Computed values

FeCo4 (I4/m) was studied in r²SCAN, where its total magnetic moment per atom equals 2.11 Bohr magnetons per atom. In experiments on Fe0.2Co0.8 (alloy), the saturation moment per atom is 1.95 μB. Bi2Ge3Se6 (R3m, rhombohedral) was studied in vdW-DF-cx, where its crystallographic density Dx equals 6.73 g/cm³, its energy relative to competing phases equals 45 meV/atom and its D(EF) equals 0.20 per eV per atom. Mn2Ni (Pnma, orthorhombic) was studied in r²SCAN, where its crystallographic density Dx equals 7.21 g/cm³, its energy relative to competing phases equals 42 meV/atom, its cohesion energy equals 3.86 eV atom⁻¹ and its D(EF) equals 0.38 per eV per atom. Fe3Al2Ge(11-20) surface (P-3m1, trigonal) was studied in r²SCAN, where its surface energy γ equals 1.48 J/m^2. Fe2MoAl(311) surface (Fm-3m, cubic) was studied in r²SCAN, where its surface energy γ equals 2.66 J/m^2. Within r²SCAN, SrCoN (P4_2/mmc, tetragonal) is found to have an energy of the lowest non-altermagnetic order relative to the lowest altermagnetic order of -362.4 meV per magnetic atom. Within r²SCAN+DMFT at 600 K, paramagnetic, TaMoO5 (C2/c, monoclinic) is found to have a DMFT long-time local moment along one axis in the paramagnetic state, maximum over sites of 0.93 μ_B. Within r²SCAN, the (110) surface of half-Heusler LiZnAs (F-43m) is found to have a VBM depth below vacuum of 4.13 eV. gamma-CaSO4 (P6_222, hexagonal) was studied in r²SCAN, where its crystallographic density Dx equals 2.55 g/cm³, its energy relative to competing phases equals 13 meV/atom and its cohesion energy equals 5.11 eV atom⁻¹. Experimentally, it has a density of 2.61 g/cm³ (soluble anhydrite, 298 K). Experimentally, CaSO4 (Cmcm) has a cohesive energy of 2887.8 kJ/mol (298.15 K, enthalpy of atomisation at 298 K). ScFeGe2 (Pbam, orthorhombic) was studied in r²SCAN, where its volume per atom equals 15.7 Å³/atom. Within r²SCAN, WIr2 (Pnma, orthorhombic) is found to have a theoretical E_gap of 0.00 eV. La2WO6 (I-42m) was studied in HSE06, where its theoretical direct band gap equals 5.76 eV. Within PBEsol+DMFT at 600 K with a fixed double counting, Co3GaGe2 (P6/mmm, hexagonal) is found to have a spectral weight on magnetic ions normalised to the total at the poorer edge of the DMFT energy gap, assigned 0 if there is no gap or a broad band sets it of 0.00 %. Within r²SCAN, CsLiZnO2 (C2/c) is found to have a crystallographic density Dx of 5.37 g/cm³, an energy relative to competing phases of 73 meV/atom and a cohesion energy of 3.48 eV atom⁻¹. RbPb2F5 (I4/mcm, tetragonal) was studied in r²SCAN+rVV10, where its theoretical E_gap equals 4.37 eV. CaMgS2 (R-3m, rhombohedral) was studied in derived from diffusion Monte Carlo on cohesion (with LDA's fixed nodes) and from the RPA on formation and cohesion (on r²SCAN's orbitals), where its RPA underestimate of E_coh equals 0.19 eV atom⁻¹. The (210) surface of NbTe4 (P4/mcc) was studied in r²SCAN+rVV10, where its surface energy γ equals 0.31 J/m^2. FeCo8 (I4/mmm, tetragonal) was studied in r²SCAN, where its shear modulus μ equals 82 GPa and its Young's modulus equals 216 GPa. Within r²SCAN, scheelite-type ScVO4(112) surface (I4_1/a, tetragonal) is found to have a surface energy γ of 0.91 J/m^2. Within r²SCAN, GaAl2N3(101) surface (Cm, monoclinic) is found to have a surface energy γ of 2.23 J/m^2. Within r²SCAN+DMFT at 600 K with a fixed double counting, Cr4AlGeC2 (P-6m2, hexagonal) (double counting: fixed, bands: r2scan, kelvin: 600) is found to have a spectral weight on magnetic ions normalised to the total at the poorer edge of the DMFT energy gap, assigned 0 if there is no gap or a broad band sets it of 0.00 %. Within the RPA on formation and cohesion (on r²SCAN's orbitals), K2NaSb (P6_3/mmc, hexagonal) is found to have a RPA-calculated E_form of -0.56 eV atom⁻¹. Within HSE06, chalcopyrite CdGeAs2 is found to have a theoretical direct band gap of 0.52 eV. In experiments on it, the band gap is 0.55 eV (chalcopyrite). Within r²SCAN, delafossite AgScO2 is found to have an energy of the chalcopyrite polymorph relative to this structure of 247 meV/atom.